DFT results

r2SCAN+rVV10 predicts that ScIn2Se4 (R-3m) has an exfoliation energy (E_exf) of 18.9 meV Å⁻² and an exfoliation energy per unit area without the van der Waals term of 5.62 meV Å⁻².

r2SCANh gives Tl4Au6Se5 (P-62c) a total magnetic moment per atom of 0.0 μB per atom.

r²SCAN gives CaPd6Bi(110) surface (P4/mmm) a specific surface energy of 1.2 J/m².

r²SCAN predicts that the (001) surface of Cu2MgSiSe4 (I-42m) has a specific surface energy of 0.3 J/m².

GW (G0W0@r2SCAN) gives Ba3Sc2O6 (I4/mmm) (start: r²SCAN) a calculated energy gap of 3.8 eV.

r²SCAN predicts that Cu3Au-type TiIr3(221) surface has a specific surface energy of 3.0 J/m².

HSE gives CaHfN2 (P4_32_12) a calculated minimum direct energy gap of 2.81 eV and a calculated electronic band gap E_g with SOC included of 2.79 eV.

HSE predicts that Sr2PbO4-type Cd2SnO4 has a calculated minimum direct energy gap of 2.14 eV.